Computed values

* Bi3SbTe4Se2, sheet: SevenNet-l3i5 (machine-learned potential) enthalpy of mixing from the two-dimensional end members Bi3SbTe6 and Bi3SbSe6 of the same structure type 13.35 meV atom⁻¹
* Bi3SbTe3Se3, isolated sheet: HSE06 hybrid DFT (remark: doubtful: it includes the strain energy of another functional's geometry) enthalpy of mixing from the two-dimensional end members Bi3SbTe6 and Bi3SbSe6 of the same structure type 12.46 meV atom⁻¹